Calculated properties

Within PET-OMat-S (machine-learned potential), SnGeTe2 (space group Pm) (+3% biaxial strain in the (001) plane, other dimensions held) is found to have a total energy per atom referenced to zero strain of 13.38 meV atom⁻¹ and a mean in-plane normal stress in the tension-positive convention of 2.026 GPa.
ordered InSe0.75S0.25 (space group R3m, #160) ((0001) biaxial strain, ε∥ = -2.4%, ε⊥ = 0) was studied in PBE+D3(BJ) (remark: doubtful), where its total energy per atom referenced to zero strain equals 9.644 meV atom⁻¹.
Pt4Pd2GeSi2 (space group Immm, #71) (+3% [010] uniaxial strain) was studied in PET-OMat-S (machine-learned potential), where its total energy per atom referenced to zero strain equals 4.481 meV atom⁻¹ and its uniaxial stress (tension positive) equals 3.026 GPa.
tetragonal zirconium oxide (under biaxial strain of -0.8% in the (001) plane) was studied in LAK, where its total energy per atom referenced to zero strain equals 2.868 meV atom⁻¹ and its mean in-plane normal stress in the tension-positive convention equals -4.528 GPa.